{"formula": "Sr2PdPtAs2", "sg": "Pc", "xc": "rSCAN", "remark": "doubtful: it includes the strain energy of another functional's geometry", "formation enthalpy [eV/atom]": -1.1}
{"formula": "Pb5SnS5Se", "sg": "P3m1", "xc": "PBEsol", "polycrystalline shear modulus in the Voigt-Reuss-Hill approximation [GPa]": 32.31, "Hill-averaged Young's modulus [GPa]": 81.70, "elastic modulus C11 [GPa]": 99.01, "elastic modulus C12 [GPa]": 29.59, "elastic modulus C13 [GPa]": 44.88, "elastic modulus C33 [GPa]": 83.37}
{"formula": "CuGeAsTe", "sg": "R3m, rhombohedral", "xc": "SevenNet-0 (machine-learned potential)", "K0 [GPa]": 53}
{"formula": "MgIn2O4", "sg": "Cmcm", "xc": "r2SCANh", "theoretical band-gap energy [eV]": 2.9}
{"formula": "Ba2ZnO3", "sg": "Pnma, orthorhombic", "xc": "PBEsol", "electron band mass [m₀]": 0.33}
{"formula": "Sr2PtO4", "sg": "Cmmm, orthorhombic", "xc": "r2SCAN", "volume [Å^3/atom]": 17}
{"formula": "Ti3Pt2Si", "sg": "P4/mmm, tetragonal", "case": "cell parameters taken from Ti3Pt2Ga", "xc": "r2SCAN", "lowest zone-center optical phonon frequency (negative if imaginary) [cm^-1]": 61.68}
{"formula": "Ag4SnSb", "sg": "P4/mmm, tetragonal", "case": "(110) in-plane biaxial strain of +0.5%", "xc": "PBEsol+SOC", "density of electronic states g(E) within roughly 0.2 eV on either side of the Fermi level [states/eV per atom]": 0.331}
{"formula": "Ru2Pt3", "sg": "R-3m, rhombohedral", "xc": "PBEsol", "elastic modulus C33 [GPa]": 484.2, "elastic modulus C44 [GPa]": 78.33, "polycrystalline Poisson's ratio ν (Hill average)": 0.325, "polycrystalline longitudinal elastic wave velocity vl [km/s]": 5.061, "S-wave velocity of the polycrystalline material [km/s]": 2.576, "Debye temperature (elastic) [K]": 353.5}
{"formula": "TaPd2Zn", "sg": "P4/mmm, tetragonal", "xc": "MACE-MPA-0 (machine-learned potential)", "formation enthalpy [eV/atom]": -0.4}
{"formula": "KIrSe2", "sg": "P-3m1, trigonal", "xc": "RPA@r2SCAN", "formation enthalpy [eV/atom]": -0.7}
{"formula": "Ga4Al4TeSe7", "sg": "P3m1, trigonal", "xc": "rVV10", "electron band mass [m₀]": 0.11}
{"formula": "Mn4Fe2SiGe5", "sg": "Immm, orthorhombic", "xc": "SevenNet-0 (machine-learned potential)", "volume [Å^3/atom]": 15}
{"formula": "HfVW", "sg": "P3m1, trigonal", "case": "cell parameters taken from TiVW", "xc": "PBEsol", "basal-plane ρλ [10⁻¹⁶ Ω m²]": 6.760, "ρ0λ along c [10⁻¹⁶ Ω m²]": 5.776}
{"formula": "VP", "sg": "P-6m2, hexagonal", "xc": "PBEsol", "ρ0λ along c [10⁻¹⁶ Ω m²]": 18.91}
{"formula": "Zn3Se2Te", "sg": "P3m1, trigonal", "xc": "PET-OMAD-S (machine-learned potential)", "K0 [GPa]": 57}
{"formula": "ScTaO4", "sg": "P21/c, monoclinic", "xc": "WC", "remark": "doubtful: it includes the strain energy of another functional's geometry", "formation enthalpy [eV/atom]": -3.4}
{"formula": "CuAuAgIn", "sg": "I-4m2, tetragonal", "case": "cell parameters taken from PdAuAgIn", "xc": "HISS", "remark": "without LO-TO splitting", "ω_max(Γ) [cm^-1]": 150}
{"formula": "Au2Ga2Te3Se", "sg": "C2, monoclinic", "case": "(001) in-plane biaxial strain of -2.4%", "xc": "r2SCAN", "longest Te bond length in the first coordination shell [Å]": 2.733, "relative change in the (001) interplanar spacing [%]": 2.647}
{"formula": "CaMgS2", "sg": "P4/mmm", "xc": "LDA", "elastic modulus C13 [GPa]": 31.36, "elastic modulus C33 [GPa]": 158.1, "elastic modulus C44 [GPa]": 39.94, "polycrystalline Poisson's ratio ν (Hill average)": 0.229, "polycrystalline longitudinal elastic wave velocity vl [km/s]": 7.112, "S-wave velocity of the polycrystalline material [km/s]": 4.214}
{"formula": "CaMo2O4", "sg": "I41/amd", "xc": "rSCAN", "remark": "doubtful: it includes the strain energy of another functional's geometry", "formation enthalpy [eV/atom]": -2.2}
{"formula": "Au2Ag", "sg": "I4/mmm, tetragonal", "xc": "HSE06", "remark": "doubtful: it includes the strain energy of another functional's geometry", "formation enthalpy [eV/atom]": 0.0}
{"formula": "Mo2Co5NiAl4", "sg": "I4/mmm", "xc": "PBEsol", "mass density [g/cm^3]": 7.718, "average nearest-neighbour interatomic distance [Å]": 2.454, "unit cell dimension a [Å]": 3.856, "cell length c [Å]": 18.91, "mean separation ⟨d⟩ between nickel and its 13 closest neighbors [Å]": 2.577, "mean separation ⟨d⟩ between cobalt and its 13 closest neighbors [Å]": 2.607}
{"formula": "CsRbNa2S2", "sg": "P4mm, tetragonal", "xc": "LDA", "formation enthalpy [eV/atom]": -1.2}
{"formula": "MoNi3", "sg": "P63/mmc, hexagonal", "xc": "LDA", "formation enthalpy [eV/atom]": -0.1}
{"formula": "IrIn6", "sg": "P4/mmm, tetragonal", "case": "(001) in-plane biaxial strain of -3%", "xc": "PET-OMAD-S (machine-learned potential)", "E_strained − E_unstrained [meV atom⁻¹]": 14.12, "mean in-plane normal stress in the tension-positive convention [GPa]": -3.169}
{"formula": "LaSc2RhZn2", "sg": "I4mm, tetragonal", "xc": "SG4", "density of electronic states g(E) within roughly 0.4 eV on either side of the Fermi level [states/eV per atom]": 0.824}
{"formula": "Ti2W3CN4", "sg": "P3m1", "xc": "PBEsol", "formation enthalpy [eV/atom]": -0.9}
{"formula": "Te4Sb3AsBr4", "sg": "Cm, monoclinic", "xc": "SCAN+rVV10", "electron band mass [m₀]": 0.38}
{"formula": "Al3PAsSb", "sg": "C2221, orthorhombic", "xc": "BEEF-vdW", "remark": "doubtful", "electron band mass [m₀]": 0.34}
{"formula": "Cd2Sc3InO8", "sg": "R-3m, rhombohedral", "case": "(0001) in-plane biaxial strain of -2.4%", "xc": "HSE06", "theoretical minimum direct band gap [eV]": 4.146}
{"formula": "Pt3ZnGa2", "sg": "P4/mmm, tetragonal", "xc": "PBEsol", "intraband plasma frequency ωp (isotropic average) [eV]": 7.399, "bare in-plane plasma frequency ωp,ab [eV]": 8.366, "c-axis Drude plasma frequency [eV]": 4.925, "orientationally averaged ρλ figure of merit [10⁻¹⁶ Ω m²]": 9.148, "basal-plane ρλ [10⁻¹⁶ Ω m²]": 7.186, "ρ0λ along c [10⁻¹⁶ Ω m²]": 20.15}